We ran mBEEF on a Pt substitutional on Sc in wolframite-type scandium tantalate (No. 13) (substituted fraction x = 1/4) (remark: doubtful: it includes the strain energy of another functional's geometry) and found that its ΔE_sub is 10.11 eV.
We ran hybrid DFT (HSE06) on Ir₄VLa₂Si₃ (No. 115) and found that its DOS within ~0.4 eV of E_F is 0.400 states/eV per atom, its spin polarisation near the Fermi level is -6.33 % and its highest spin magnetic moment among all atomic sites is 1.491 μ_B.
We ran SOGGA on the (11-20) surface of LaNiO6I (P312) (10.4 Å film) (remark: doubtful: it includes the strain energy of another functional's geometry) and found that its γ_surf is 0.78 J/m^2.
When Cl substituting for S in Cu2GaAlS2Se2 (C2) (12.5% Cl) is calculated with vdW-DF, the total spin magnetic moment of the cell is 0.969 μ_B and the highest spin magnetic moment among all atomic sites is 0.397 μ_B.
We ran r²SCAN+SOC on a neutral Hf vacancy in GaHf₂C (No. 166) (28-atom cell, μ_i = μ_i(pure element)) (remark: doubtful: it includes the strain energy of another functional's geometry) and found that its ΔE_f is 5.15 eV.
When cubic scandium fluoride is calculated with GW (G0W0 from HSE06), the calculated bandgap energy is 11.76 eV.
When an As substitutional on P in WPdP₂ (No. 194) (substituted fraction x = 1/16) is calculated with r²SCAN+SOC, the DOS within ~0.4 eV of E_F is 0.273 states/eV per atom.
When PdSn5 (Fmmm) is calculated with DFT-PBEsol, the DOS within ~0.4 eV of E_F is 0.441 states/eV per atom.